We ran SG4 on Zr2ZnN (Cmcm) and found that its density of states within about 0.4 eV of the Fermi energy is 0.460 states/eV per atom.
When Y3PSbAs (Pmmn) (2/2 superlattice) is calculated with r2SCAN meta-GGA (remark: doubtful: the k-mesh, or the interpolation on it, may be too coarse), the density of states within about 0.4 eV of the Fermi energy is 0.098 states/eV per atom.
We ran SG4 on Pd2AlCu (P4/mmm) (1 + 1 superlattice) and found that its density of states within about 0.4 eV of the Fermi energy is 0.207 states/eV per atom.
We ran r2SCAN meta-GGA on Zr6Ga2CN (C2/m) (1/1 superlattice) and found that its density of states within about 0.4 eV of the Fermi energy is 0.576 states/eV per atom.
We ran mTASK on LaRhPdSbAs (P4/nmm) and found that its density of states within about 0.4 eV of the Fermi energy is 0.369 states/eV per atom.
We ran DFT-LDA on Ti3Pt (Pm-3m) and found that its density of states within about 0.4 eV of the Fermi energy is 1.572 states/eV per atom.
We ran HSE06 hybrid DFT on AgInSe2 (R3m) and found that its density of states within about 0.4 eV of the Fermi energy is 0.101 states/eV per atom.
When NbNiPd (Pmmm) (1 + 1 superlattice) is calculated with DFT-LDA, the density of states within about 0.4 eV of the Fermi energy is 0.685 states/eV per atom.
When La2PdPtGe4 (C2/m) (2 + 2 superlattice) is calculated with AM05, the density of states within about 0.4 eV of the Fermi energy is 0.398 states/eV per atom.
We ran WC on Ir2Co2SiGe (P4mm) (1 + 1 superlattice) and found that its density of states within about 0.4 eV of the Fermi energy is 1.097 states/eV per atom, its spin polarisation of the electronic states near the Fermi level is -20.83 % and its maximum site-projected spin moment is 0.707 μB.
When Cr3Mo3Si2 (R32) (1/1 superlattice) is calculated with DFT (PBEsol), the density of states within about 0.4 eV of the Fermi energy is 0.635 states/eV per atom.
When LaYNi2Au (Amm2) (1 + 1 superlattice) is calculated with DFT (PBEsol), the density of states within about 0.4 eV of the Fermi energy is 0.738 states/eV per atom.
We ran DFT (PBEsol) on MoPt2-type VPt2 (Immm) and found that its density of states within about 0.4 eV of the Fermi energy is 0.709 states/eV per atom, its GH is 133.1 GPa, its VRH-averaged elastic modulus E is 344.6 GPa, its νH is 0.294, its longitudinal wave velocity of the polycrystalline aggregate is 5.147 km/s and its polycrystalline shear wave velocity is 2.780 km/s.
When Ru6Al5Ge (Cmmm) is calculated with DFT (PBEsol), the density of states within about 0.4 eV of the Fermi energy is 0.679 states/eV per atom.
We ran DFT (PBEsol) on Ca2AgO3 (C2/m) and found that its density of states within about 0.4 eV of the Fermi energy is 0.193 states/eV per atom.
We ran r2SCAN meta-GGA on ZrTl3Cd3 (R-3m) (1/1 superlattice) and found that its density of states within about 0.4 eV of the Fermi energy is 0.334 states/eV per atom.
We ran DFT (PBEsol) on Ti4CrWAl4 (P4/m) and found that its density of states within about 0.4 eV of the Fermi energy is 0.746 states/eV per atom, its spin polarisation of the electronic states near the Fermi level is -15.54 % and its maximum site-projected spin moment is 2.843 μB.
When TaSe2 (R-3m) is calculated with rVV10, the density of states within about 0.4 eV of the Fermi energy is 0.510 states/eV per atom.
When Ni2Pd2Si (Cmm2) (2 + 2 superlattice) is calculated with r2SCAN meta-GGA, the density of states within about 0.4 eV of the Fermi energy is 0.745 states/eV per atom.
When Ta2Mo2CoIrRh2 (Pmmm) (1 + 1 superlattice) is calculated with r²SCAN+rVV10, the density of states within about 0.4 eV of the Fermi energy is 0.761 states/eV per atom.
We ran BLYP on ordered Mo3Mg0.5Cd0.5 (Pm-3) (1/1 superlattice) (remark: doubtful: the average over energy may be far from the value at the Fermi level itself, and can even change the other way) and found that its density of states within about 0.4 eV of the Fermi energy is 0.648 states/eV per atom.
We ran rev-vdW-DF2 on TaMoS3Se (Pmc2_1) and found that its density of states within about 0.4 eV of the Fermi energy is 0.494 states/eV per atom.
When FeMoCoPt (P4/nmm) (1 + 1 superlattice) is calculated with WC, the density of states within about 0.4 eV of the Fermi energy is 0.924 states/eV per atom, the spin polarisation of the electronic states near the Fermi level is -16.62 % and the maximum site-projected spin moment is 2.702 μB.
We ran WC on RhPt2Al2 (Cmmm) and found that its density of states within about 0.4 eV of the Fermi energy is 0.271 states/eV per atom.